First-principles data

With r2SCAN meta-GGA, we obtain for CdHgO$_2$ (P4/nmm, #129) a density of 10.44 g/cm³, a mean distance to the nearest neighbour of 2.355 Å, a lattice constant a of 3.355 Å, a lattice constant c of 9.746 Å and a mean distance from the Hg site to its 6 nearest neighbours of 2.418 Å.
With r2SCAN meta-GGA, we obtain for NaCuS (P6$_3$/mmc, #194) a density of 3.730 g/cm³, a mean distance to the nearest neighbour of 2.505 Å, a lattice constant a of 3.898 Å, a lattice constant c of 8.023 Å and a mean distance from the Na site to its 2 nearest neighbours of 3.015 Å.
Calculations on TiZnCd₂In₃ (#12) with r2SCAN meta-GGA yield a density of 7.374 g/cm³, a mean distance to the nearest neighbour of 2.962 Å, a lattice constant a of 10.21 Å, a lattice constant b of 6.013 Å, a lattice constant c of 6.054 Å and a β of the conventional cell of 124.2 °.
With r2SCAN meta-GGA, we obtain for Ca$_8$Pd (Fm-3m, #225) a density of 1.986 g/cm³, a mean distance to the nearest neighbour of 3.080 Å, a lattice constant a of 11.26 Å and a mean distance from the Pd site to its 6 nearest neighbours of 2.823 Å.